AgInGeO4 (I-4) was studied in DFT-r2SCAN, where its mean Bader charge (Ag) equals 0.67 e, its mean Bader charge (In) equals 1.94 e, its mean Bader charge (Ge) equals 2.44 e and its mean Bader charge (O) equals -1.26 e.
Sb1 Si2 Ti8 (No. 12) was studied in DFT-r2SCAN, where its mean Bader charge (Ti) equals 0.76 e, its mean Bader charge (Si) equals -2.18 e and its mean Bader charge (Sb) equals -1.69 e.
ZrCrB (P4/nmm) was studied in DFT-r2SCAN, where its mean Bader charge (Zr) equals 1.28 e, its mean Bader charge (Cr) equals 0.39 e and its mean Bader charge (B) equals -1.63 e.
intermetallic MnCu4Zn15 (No. 123) was studied in DFT-r2SCAN, where its mean Bader charge (Mn) equals 0.43 e, its mean Bader charge (Cu) equals -0.19 e and its mean Bader charge (Zn) equals 0.02 e.
Within DFT-r2SCAN, intermetallic Hf3Cu4Zn2 (No. 12) is found to have a mean Bader charge (Hf) of 1.34 e, a mean Bader charge (Cu) of -0.75 e and a mean Bader charge (Zn) of -0.51 e.
Within DFT-r2SCAN, the manganese aluminum silicide MnAl6Si2 (No. 189) is found to have a mean Bader charge (Mn) of -3.33 e, a mean Bader charge (Al) of 1.38 e and a mean Bader charge (Si) of -2.48 e.
Tl3Pb2CeTe6 (C2/m) was studied in r²SCAN+rVV10, where its mean Bader charge (Tl) equals 0.47 e, its mean Bader charge (Pb) equals 0.75 e, its mean Bader charge (Ce) equals 1.66 e and its mean Bader charge (Te) equals -0.76 e.
Within DFT-r2SCAN, Ti3MoIr2 (P4/mmm) is found to have a mean Bader charge (Ti) of 1.40 e, a mean Bader charge (Mo) of -0.99 e and a mean Bader charge (Ir) of -1.61 e.
Within DFT-r2SCAN, Cu3 Nb1 O16 P4 (No. 6) is found to have a mean Bader charge (Cu) of 1.35 e, a mean Bader charge (Nb) of 2.91 e, a mean Bader charge (P) of 3.87 e and a mean Bader charge (O) of -1.40 e.
the titanium tantalum boride Ti3Ta3B4 (No. 38) was studied in DFT-r2SCAN, where its mean Bader charge (Ti) equals 1.15 e, its mean Bader charge (Ta) equals 0.84 e and its mean Bader charge (B) equals -1.49 e.
Within DFT-r2SCAN, ordered ZnIn0.5Ga1.5 (No. 12) is found to have a mean Bader charge (Zn) of -0.16 e, a mean Bader charge (In) of 0.29 e and a mean Bader charge (Ga) of 0.01 e.
Within r²SCAN+rVV10, Bi1 Cs1 S4 Si1 (No. 14) is found to have a mean Bader charge (Cs) of 0.84 e, a mean Bader charge (Bi) of 1.43 e, a mean Bader charge (Si) of 2.70 e and a mean Bader charge (S) of -1.24 e.